Simulation summary

monoclinic ZrO2 [P21/c], pair made of a Ga-for-Zr substitution and an Y-for-Zr substitution, charge -2, atom: O with 1 Ga at 1.91 Å, 1 Zr at 2.08 Å and 1 Y at 2.22 Å, 1.9 Å from the defect
functional: PBEsol ΔSCF on r²SCAN geometries
remark: such values missed their lab check
ΔEB(O 1s) relative to the same site in the perfect lattice: -0.72 eV
O 1s XPS chemical shift vs. the mean of all oxygen sites in the defect-free crystal: -0.94 eV

amorphous In-Ga-Zn oxide (In:Ga:Zn = 2:1:2), O atom (neighbours Zn at 1.89 Å (which has 3 O), In at 2.05 Å (5 O), In at 2.13 Å (5 O); H at 2.23 Å; 1.83 Å from the defect) at an O vacancy with one H 3.5 Å away (charge -1; as H on metal; the missing O was bonded to 1 In, 1 Ga and 1 Zn; the metals nearest to the vacant site are Zn at 1.7 Å, In at 1.9 Å, In at 2.4 Å, Zn at 3.3 Å and In at 3.4 Å)
functional: LAK ΔSCF on r²SCAN geometries
remark: not checked against measurements; a learned potential made the glass; it may ionize in a larger cell; metals trap two of the electrons, and in HSE06 such forms are almost never as stable as charge +1; without the cell's charged background, about 0.2 eV higher per unit of positive charge
O 1s chemical shift in binding energy, referenced to the average of all O sites in the defect-free film: -0.71 eV

a-ZrO2-coated a-Al2O3, O atom (bonded to 2 Zr at 1.94 to 1.96 Å with an angle of 164°; 2.5 Å from the defect's centre; 3.3 Å into the amorphous ZrO2 from the interface) at an O vacancy (charge +1; spin moment 1 μB; 5.7 Å into the amorphous ZrO2 from the interface) in a stack
functional: r²SCAN ΔSCF on HSE06 geometries
remark: atoms' shifts narrowly missed their lab check; one small model of the interface; the mean of any spin-split line
change in the same atom's O 1s binding energy on introducing the defect: 0.29 eV

amorphous gallium zinc oxide with an atomic Ga:Zn ratio of 1:1, random atom, defect-free
functional: HSE06 ΔSCF on r²SCAN geometries
remark: not checked against measurements; a learned potential made the glass
O 1s BE shift vs. the defect-free film's O mean (average of 64 sites): -0.07 eV
O 1s core-level binding energy shift relative to the O average in the defect-free film (minimum over 64 sites): -1.07 eV
shift in O 1s core-electron binding energy (ΔCEBE) from the O average of the film without defects, maximum of 64 sites: 0.51 eV
O 1s binding energy shift scatter (1σ, 64 sites): 0.36 eV
ΔBE(O 1s) vs. the defect-free film's O mean, avg. of the 27 sites bonded to 2 Ga + 1 Zn: -0.03 eV
ΔBE(O 1s) vs. the defect-free film's O mean, avg. of the 5 sites bonded to 2 Ga + 2 Zn: -0.09 eV

amorphous InGaZnO4 of low density (5.53 g/cm³), O atom (neighbours Zn at 1.94 Å (which has 4 O), Zn at 2.13 Å (4 O), In at 2.14 Å (6 O), In at 2.22 Å (3 O); 2.91 Å from the defect) at an O vacancy with one H 2.6 Å away (charge -1; as H on metal; the missing O was bonded to 2 In and 1 Zn; the metals nearest to the vacant site are In at 1.5 Å, In at 1.9 Å, Zn at 3.3 Å, Zn at 3.4 Å and Zn at 3.5 Å)
functional: r²SCAN ΔSCF
remark: not checked against measurements; a learned potential made the glass; the structure isn't a minimum in HSE06; metals trap two of the electrons, and in HSE06 such forms are almost never as stable as charge +1; without the cell's charged background, about 0.2 eV higher per unit of positive charge
O 1s chemical shift in binding energy, referenced to the average of all O sites in the defect-free film: -0.05 eV

amorphous indium zinc oxide with an atomic In:Zn ratio of 1:3, O atom (neighbours Zn at 1.89 Å (which has 3 O), Zn at 1.95 Å (4 O), Zn at 1.97 Å (5 O), In at 2.14 Å (5 O); 2.17 Å from the defect) at an O vacancy (charge 0; the missing O was bonded to 1 In and 3 Zn; nearest metals In at 1.7 Å, Zn at 1.8 Å, Zn at 2.1 Å, Zn at 2.5 Å and In at 3.3 Å)
functional: HSE06 ΔSCF on r²SCAN geometries
remark: not checked against measurements; a learned potential made the glass; it may ionize in a larger cell
O 1s chemical shift in binding energy, referenced to the average of all O sites in the defect-free film: -0.01 eV

amorphous In-Ga-Zn oxide (In:Ga:Zn = 2:3:1), random atom, defect-free
functional: HSE06 ΔSCF on r²SCAN geometries
remark: not checked against measurements; a learned potential made the glass
site-averaged O 1s CLS in 3-fold gallium coordination (4 sites, site BE minus mean O BE in the defect-free film): 0.67 eV
ΔBE(O 1s) vs. the defect-free film's O mean, avg. of the 9 sites bonded to 2 In + 1 Ga: -0.26 eV
ΔBE(O 1s) vs. the defect-free film's O mean, avg. of the 3 sites bonded to 2 In + 2 Ga: 0.53 eV
site-averaged O 1s CLS in 2 In + 1 Ga + 1 Zn coordination (6 sites, site BE minus mean O BE in the defect-free film): -0.37 eV
ΔBE(O 1s) vs. the defect-free film's O mean, avg. of the 13 sites bonded to 1 In + 2 Ga: 0.01 eV
site-averaged O 1s CLS in 1 In + 2 Ga + 1 Zn coordination (4 sites, site BE minus mean O BE in the defect-free film): 0.32 eV

clean Si(111)(2×2), adatom–rest-atom model, O atom (in ClMoO2; bonded to Mo, and to Si of the surface; one of 2 alike) of reacted MoO2Cl2 (split into ClMoO2 (on Si) and Cl (on Si)), coverage 0.65 per nm²
functional: PBEsol ΔSCF on r²SCAN+rVV10 geometries
remark: not checked against measurements; the real surface's full reconstruction is left out; other products may be lower; less sure, as electrons probably drifted into a level that the hole pulls down
O 1s core-electron binding energy shift (ΔCEBE) relative to O bound to Mo in an isolated MoO2Cl2 molecule: -2.71 eV

monoclinic HfO2(010) between Mo(110) electrodes with 5.6 more O per nm², O atom (bonded to 2 Hf at 2.10 to 2.11 Å and 2 Mo at 2.12 to 2.18 Å; 2.6 Å from the defect's centre; 1.7 Å into the monoclinic HfO2(010) from the electrode's outer plane) at interstitial O (1.5 Å outside the electrode's outer plane) in a stack
functional: PBEsol ΔSCF on r²SCAN geometries
remark: atoms' shifts narrowly missed their lab check; one small model of the interface; the shift's zero is unsure by a few tenths of an eV
oxygen 1s core-electron binding energy relative to its average between 3 and 5.5 Å from the metal in defect-free monoclinic HfO2(010): -0.32 eV
O 1s ΔBE, initial-state part (ref. mean line 3–5.5 Å from the metal in defect-free m-HfO2(010)): 0.18 eV
core-hole screening contribution to the O 1s BE shift, referenced to the average over sites 3–5.5 Å from the metal in defect-free m-HfO2(010): -0.50 eV

hexagonal La2O3 [P-3m1], Ge on La's site, charge -3, atom: O with 3 La at 2.28 to 2.33 Å, 2.5 Å from the defect
functional: PBEsol ΔSCF on r²SCAN geometries
remark: such values missed their lab check
ΔEB(O 1s) relative to the same site in the perfect lattice: -0.74 eV
O 1s XPS chemical shift vs. the mean of all oxygen sites in the defect-free crystal: -0.61 eV

monoclinic HfO2 [P21/c], interstitial Co atom, charge -1, atom: O with 1 Co at 1.88 Å and 3 Hf at 2.07 to 2.18 Å, 1.9 Å from the defect
functional: HSE06 ΔSCF on r²SCAN geometries
remark: such values missed their lab check
ΔEB(O 1s) relative to the same site in the perfect lattice: 0.44 eV
O 1s XPS chemical shift vs. the mean of all oxygen sites in the defect-free crystal: 0.18 eV

amorphous indium gallium oxide with an atomic In:Ga ratio of 1:5, O atom (neighbours Ga at 1.88 Å (which has 5 O), Ga at 1.91 Å (4 O), Ga at 2.00 Å (4 O); 2.5 Å from the defect) at interstitial H (charge -1; as H on metal; nearest metals Ga at 1.6 Å, Ga at 2.3 Å, Ga at 2.4 Å, Ga at 2.8 Å and Ga at 3.0 Å)
functional: r²SCAN ΔSCF
remark: not checked against measurements; a learned potential made the glass; usually not the lowest form at this charge; without the cell's charged background, about 0.2 eV higher per unit of positive charge
O 1s chemical shift in binding energy, referenced to the average of all O sites in the defect-free film: -0.49 eV